DFT results

When the reaction O-H* + Hf(NMe2)4 → O-Hf(NMe2)3* + HNMe2 (Hf(NMe2)4 = tetrakis(dimethylamido)hafnium) at a full inhibitor layer of p-toluidine (bound by toluidine + OH* → C7H8N* + H2O; 4.2 per nm²), less one molecule per cell, on amorphous HfO$_2$ with 6.7 OH per 100 Å² of surface (1.19 nm² slab cell, gas phase at 10 Pa) is calculated with transition-state theory on r²SCAN+rVV10 (remark: not checked against measurements; from a constrained structure, not a true saddle; one patch of a glass that a learned potential made; with estimated vibrations), the log10 of the frequency factor for reaction of the adsorbed molecule in s⁻¹ at 250 °C is 9.9 and the lg(k/s⁻¹) for the reaction starting from the adsorbed state, 250 °C is -17.5.

We ran rev-vdW-DF2//r²SCAN+rVV10 on Mo(C6H6)2 adsorbed on a full inhibitor layer of butanethiol (bound by BuSH → C4H9S* + ½ H2; 6.1 per nm²) on W (110), bare (1.48 nm² supercell) (remark: not checked against measurements; a structure isn't fully relaxed) and found that its molecular adsorption energy (negative if bound) is -0.50 eV.

We ran optB88-vdW//r²SCAN+rVV10 on the reaction [C7H17NO2Si]H* + Ru(EtCp)2 → [C7H17NO2Si]Ru(EtCp)* + EtCpH (Ru(EtCp)2 = bis(ethylcyclopentadienyl)ruthenium) at a full inhibitor layer of (3-aminopropyl)triethoxysilane (bound by APTES + H* → SiC7H18NO2* + C2H6O; 0.7 per nm²) on methylated a-SiO$_2$ slab modeling SiOCH, bearing 2.8 Si-CH$_3$ groups and 1.4 OH groups per nm² (1.45 nm² supercell) (remark: not checked against measurements; one patch of a glass that a learned potential made; the slab may have a lower form) and found that its reaction energy to the adsorbed products, relative to the separated reactants is 0.79 eV.

We ran transition-state theory on r²SCAN+rVV10 on bis(cyclopentadienyl)dimethylhafnium adsorbed on a full inhibitor layer of aniline (bound by aniline → C6H6N* + ½ H2; 1.9 per nm²) on Ru (0001), bare (1.57 nm² supercell) (remark: not checked against measurements; with estimated vibrations) and found that its k$_B$ T² d ln k$_{des}$/dT for molecular desorption at 250 °C is 0.82 eV, its log10 of the attempt frequency for molecular desorption in s⁻¹ at 250 °C is 17.8, its base-10 logarithm of the rate constant for desorption of the intact molecule in s⁻¹ at 150 °C is 8.0, its base-10 logarithm of the rate constant for desorption of the intact molecule in s⁻¹ at 250 °C is 9.9 and its base-10 logarithm of the rate constant for desorption of the intact molecule in s⁻¹ at 350 °C is 11.1.

We ran transition-state theory on rev-vdW-DF2//r²SCAN+rVV10 on the reaction [C11H19O2]* + Ru(EtCp)2 → EtCp* + [C11H19O2]Ru(EtCp)* (Ru(EtCp)2 = bis(ethylcyclopentadienyl)ruthenium) at a full inhibitor layer of 2,2,6,6-tetramethyl-3,5-heptanedione (enol) (bound by Hthd → C11H19O2* + ½ H2; 1.7 per nm²) on clean TiN(100) surface (1.78 nm² slab cell, gas phase at 10 Pa) (remark: not checked against measurements; from a constrained structure, not a true saddle; its electronic state is in doubt; the final products' energy is unknown; with estimated vibrations) and found that its base-10 logarithm of the per-site net rate in s⁻¹ at 150 °C, assuming no competing reactions is -70.3, its base-10 logarithm of the per-site net rate in s⁻¹ at 250 °C, assuming no competing reactions is -57.1 and its base-10 logarithm of the per-site net rate in s⁻¹ at 350 °C, assuming no competing reactions is -48.0.

When the reaction Ru(tmm)(CO)3 → C7H5O3Ru* + H* (by C-H scission; Ru(tmm)(CO)3 = tricarbonyl(trimethylenemethane)ruthenium) on Cu (100), bare (1.01 nm² slab cell, gas phase at 10 Pa) is calculated with transition-state theory on rev-vdW-DF2//r²SCAN+rVV10 (remark: this method missed its lab check on sticking probabilities; assumes that the H is carried off; the adsorbed molecule has a nearly broken bond), the base-10 logarithm of the per-site net rate in s⁻¹ at 150 °C, assuming no competing reactions is -5.5, the base-10 logarithm of the per-site net rate in s⁻¹ at 250 °C, assuming no competing reactions is -2.5, the base-10 logarithm of the per-site net rate in s⁻¹ at 350 °C, assuming no competing reactions is -2.1 and the base-10 logarithm of the per-site net rate in s⁻¹ at 450 °C, assuming no competing reactions is -1.8.

We ran rev-vdW-DF2//r²SCAN+rVV10 on HfCl4 adsorbed on a full inhibitor layer of (dimethylamino)trimethylsilane (bound by SiMe3(NMe2) → SiC3H9* + C2H6N*; 1.1 per nm²), less one molecule per cell, on (2×1) oxygen-covered Mo(110) surface (½ ML in threefold sites) (1.82 nm² supercell) (remark: not checked against measurements) and found that its molecular adsorption energy (negative if bound) is -2.17 eV.